Computed values

r2SCAN run on orthorhombic PtRhGe₂ (Pmn2₁) finished: partial DOS of Rh 4d states at EF per eV and Rh atom = 0.18, partial DOS of Pt 5d states at EF per eV and Pt atom = 0.083, partial DOS of Ge 4s states at EF per eV and Ge atom = 0.023, partial DOS of Ge 4p states at EF per eV and Ge atom = 0.11
r2SCAN run on Fe2CoB2 (Immm) finished: partial DOS of Fe 3d states at EF per eV and Fe atom = 0.88, partial DOS of Co 3d states at EF per eV and Co atom = 1.18, partial DOS of B 2p states at EF per eV and B atom = 0.16
r2SCAN run on tetragonal PdNi₆Fe (P4/mmm) finished: partial DOS of Fe 3d states at EF per eV and Fe atom = 0.26, partial DOS of Ni 3d states at EF per eV and Ni atom = 0.82, partial DOS of Pd 4d states at EF per eV and Pd atom = 0.54
r2SCAN run on hexagonal InRh₂Ba (P6₃/mmc) finished: partial DOS of Ba 5d states at EF per eV and Ba atom = 0.24, partial DOS of Rh 4d states at EF per eV and Rh atom = 1.23, partial DOS of In 5s states at EF per eV and In atom = 0.041, partial DOS of In 5p states at EF per eV and In atom = 0.47
r2SCAN run on BaLaIn4 (F-43m) finished: partial DOS of Ba 5d states at EF per eV and Ba atom = 0.52, partial DOS of La 5d states at EF per eV and La atom = 0.81, partial DOS of La 4f states at EF per eV and La atom = 0.10, partial DOS of In 5s states at EF per eV and In atom = 0.044, partial DOS of In 5p states at EF per eV and In atom = 0.29
r2SCAN run on tetragonal Co₂HoGe₂ (I4/mmm) finished: partial DOS of Ho 5d states at EF per eV and Ho atom = 0.47, partial DOS of Co 3d states at EF per eV and Co atom = 0.67, partial DOS of Ge 4s states at EF per eV and Ge atom = 0.025, partial DOS of Ge 4p states at EF per eV and Ge atom = 0.19
r2SCAN run on tetragonal ordered Hf₁.₅Ti₀.₅Ru (P4/mmm) finished: partial DOS of Hf 5d states at EF per eV and Hf atom = 0.57, partial DOS of Ti 3d states at EF per eV and Ti atom = 1.16, partial DOS of Ru 4d states at EF per eV and Ru atom = 0.24
r2SCAN run on tetragonal CoSrN (P4₂/mmc) finished: partial DOS of Sr 4d states at EF per eV and Sr atom = 0.008, partial DOS of Co 3d states at EF per eV and Co atom = 0.15, partial DOS of N 2p states at EF per eV and N atom = 0.004
r2SCAN run on monoclinic In₃ZnSr₂ (Cm) finished: partial DOS of Sr 4d states at EF per eV and Sr atom = 0.33, partial DOS of Zn 3d states at EF per eV and Zn atom = 0.007, partial DOS of In 5s states at EF per eV and In atom = 0.028, partial DOS of In 5p states at EF per eV and In atom = 0.33
r²SCAN+rVV10 run on monoclinic Bi₂Au₄Ba₃ (C2/m) finished: partial DOS of Ba 5d states at EF per eV and Ba atom = 0.26, partial DOS of Au 5d states at EF per eV and Au atom = 0.098, partial DOS of Bi 6s states at EF per eV and Bi atom = 0.013, partial DOS of Bi 6p states at EF per eV and Bi atom = 0.59
r2SCAN run on tetragonal Mo₂NbTi (P4/mmm) finished: partial DOS of Ti 3d states at EF per eV and Ti atom = 1.36, partial DOS of Nb 4d states at EF per eV and Nb atom = 0.62, partial DOS of Mo 4d states at EF per eV and Mo atom = 1.30
r2SCAN run on La3Fe2Ga3 (C2/m) finished: partial DOS of La 5d states at EF per eV and La atom = 0.60, partial DOS of La 4f states at EF per eV and La atom = 0.083, partial DOS of Fe 3d states at EF per eV and Fe atom = 0.52, partial DOS of Ga 4s states at EF per eV and Ga atom = 0.038, partial DOS of Ga 4p states at EF per eV and Ga atom = 0.38
r2SCAN run on HoAu2 (I4/mmm) finished: partial DOS of Ho 5d states at EF per eV and Ho atom = 0.51, partial DOS of Au 5d states at EF per eV and Au atom = 0.032
r2SCAN run on cubic InY₃B (Pm3̄m) finished: partial DOS of Y 4d states at EF per eV and Y atom = 0.85, partial DOS of In 5s states at EF per eV and In atom = 0.007, partial DOS of In 5p states at EF per eV and In atom = 0.89, partial DOS of B 2p states at EF per eV and B atom = 1.17
r2SCAN run on orthorhombic Al₉Rh₄Sc₁₁ (Cmmm) finished: partial DOS of Sc 3d states at EF per eV and Sc atom = 0.59, partial DOS of Rh 4d states at EF per eV and Rh atom = 0.27, partial DOS of Al 3p states at EF per eV and Al atom = 0.30
r2SCAN run on HfV4Mn5 (P4/mmm) finished: partial DOS of Hf 5d states at EF per eV and Hf atom = 0.65, partial DOS of V 3d states at EF per eV and V atom = 0.65, partial DOS of Mn 3d states at EF per eV and Mn atom = 0.37
r2SCAN run on Ti3WGa2 (P4/mmm) finished: partial DOS of Ti 3d states at EF per eV and Ti atom = 0.62, partial DOS of W 5d states at EF per eV and W atom = 0.41, partial DOS of Ga 4s states at EF per eV and Ga atom = 0.006, partial DOS of Ga 4p states at EF per eV and Ga atom = 0.14
r2SCAN run on orthorhombic Al₆Cu₅Mn (Immm) finished: partial DOS of Mn 3d states at EF per eV and Mn atom = 0.70, partial DOS of Cu 3d states at EF per eV and Cu atom = 0.047, partial DOS of Al 3p states at EF per eV and Al atom = 0.16
r²SCAN+rVV10 run on orthorhombic Sn₄Sb₃Se (Cmmm) finished: partial DOS of Sn 5s states at EF per eV and Sn atom = 0.13, partial DOS of Sn 5p states at EF per eV and Sn atom = 0.21, partial DOS of Sb 5s states at EF per eV and Sb atom = 0.025, partial DOS of Sb 5p states at EF per eV and Sb atom = 0.35, partial DOS of Se 4p states at EF per eV and Se atom = 0.26
r²SCAN+rVV10 run on rhombohedral PtTe₂ (platinum ditelluride) (R3̄m) finished: partial DOS of Pt 5d states at EF per eV and Pt atom = 0.15, partial DOS of Te 5s states at EF per eV and Te atom = 0.007, partial DOS of Te 5p states at EF per eV and Te atom = 0.26
r2SCAN run on rhombohedral AuPt₂Sc₄ (R3̄m) finished: partial DOS of Sc 3d states at EF per eV and Sc atom = 0.72, partial DOS of Pt 5d states at EF per eV and Pt atom = 0.19, partial DOS of Au 5d states at EF per eV and Au atom = 0.20
r2SCAN run on tetragonal Ga₃Ir₄NbY₂ (P4̄m2) finished: partial DOS of Y 4d states at EF per eV and Y atom = 0.73, partial DOS of Nb 4d states at EF per eV and Nb atom = 1.23, partial DOS of Ir 5d states at EF per eV and Ir atom = 0.42, partial DOS of Ga 4s states at EF per eV and Ga atom = 0.049, partial DOS of Ga 4p states at EF per eV and Ga atom = 0.38
r2SCAN run on BaMg4 (I4/mmm) finished: partial DOS of Ba 5d states at EF per eV and Ba atom = 1.09
r2SCAN run on tetragonal InPt₄Ca₂Ge₃ (P4̄m2) finished: partial DOS of Ca 3d states at EF per eV and Ca atom = 0.34, partial DOS of Pt 5d states at EF per eV and Pt atom = 0.35, partial DOS of In 5s states at EF per eV and In atom = 0.049, partial DOS of In 5p states at EF per eV and In atom = 0.38, partial DOS of Ge 4s states at EF per eV and Ge atom = 0.038, partial DOS of Ge 4p states at EF per eV and Ge atom = 0.44